BaCa8Mg4 (I4/mmm) | r2SCAN | EFG tensor eigenvalue Vzz for Ba -1.93 ×10²¹ V/m² | asymmetry parameter of the electric field gradient at Ba 0.00 | Ba quadrupolar coupling constant CQ (absolute value) 11.0 MHz | highest ν_NQR(Ba) 5.51 MHz | EFG tensor eigenvalue Vzz for Mg 0.36 ×10²¹ V/m² | asymmetry parameter of the electric field gradient at Mg 0.55
Sr3AlSb3 (Cmce) | r2SCAN+rVV10 | EFG tensor eigenvalue Vzz for Al -0.72 ×10²¹ V/m² | asymmetry parameter of the electric field gradient at Al 0.41 | Al quadrupolar coupling constant CQ (absolute value) 2.54 MHz | highest ν_NQR(Al) 0.739 MHz